Computed values

LaYRh₄ [F4̄3m] was studied in r²SCAN, where its real part of the dielectric function at 633 nm equals -13 and its imaginary permittivity ε″ at 633 nm equals 28.

Within r²SCAN, NiRuAs [F4̄3m] is found to have a real part of the dielectric function at 633 nm of -4.3 and an imaginary permittivity ε″ at 633 nm of 17.

Within r²SCAN, V₂Fe₃ [I4/mmm] is found to have a real part of the dielectric function at 633 nm of 5.0 and an imaginary permittivity ε″ at 633 nm of 20.

Sc₅RhIn₄ [P4/mmm] was studied in r²SCAN, where its real part of the dielectric function at 633 nm equals 2.8 and its imaginary permittivity ε″ at 633 nm equals 16.

Within r²SCAN, Au₃InSn [Pmmn] is found to have a real part of the dielectric function at 633 nm of -21 and an imaginary permittivity ε″ at 633 nm of 18.

Within r²SCAN, Zr₂Pd₃Au₂ [C2/m] is found to have a real part of the dielectric function at 633 nm of 8.0 and an imaginary permittivity ε″ at 633 nm of 22.

Within r²SCAN, Ti₄Pd₄Au [I4/mmm] is found to have a real part of the dielectric function at 633 nm of 6.5 and an imaginary permittivity ε″ at 633 nm of 25.

Within r²SCAN, Rh₄Zn₂AlSn [P4/mmm] is found to have a real part of the dielectric function at 633 nm of 3.1 and an imaginary permittivity ε″ at 633 nm of 19.

MgPd₆In [P6̄m2] was studied in r²SCAN, where its real part of the dielectric function at 633 nm equals -8.0 and its imaginary permittivity ε″ at 633 nm equals 20.

Within r²SCAN, CoNi₂Pd [P4/mmm] is found to have a real part of the dielectric function at 633 nm of -19 and an imaginary permittivity ε″ at 633 nm of 19.

La2Ni3PtP4 [P-4m2] was studied in r²SCAN, where its real part of the dielectric function at 633 nm equals 1.8 and its imaginary permittivity ε″ at 633 nm equals 17.

Sr₂Au₄In₅ [Immm] was studied in r²SCAN, where its real part of the dielectric function at 633 nm equals -15 and its imaginary permittivity ε″ at 633 nm equals 21.